We ran PBEsol on rescaled r2SCAN geometries on N bound to the Ir vacancy in IrAl (space group No. 221) (N coordinated by 4 Al and 1 Ir) (remark: not checked against measurements; the real crystal is probably full of vacancies, unlike this ideal one) and found that its Eb of interstitial N to the vacancy (no ZPE, Eb > 0 for attraction) is 2.30 eV and its N–vacancy binding energy (relative to interstitial N, positive for attraction, with r2SCAN ZPE correction) is 2.30 eV.